DFT results

- RbCdYBr5Cl (space group P1): GGA-PBEsol static dielectric constant 7.4